Formula; Space group; System; Functional; Density of states within about 0.4 eV of the Fermi level [states/eV per atom]
Sc₅Ru₄Ga; P4/mmm, tetragonal; -; DFT (PBEsol); 0.715
Mo₂RhPt; P4/mmm, tetragonal; Mo_{Pt} (q = 0) defect, 32-atom supercell; MVS; 0.730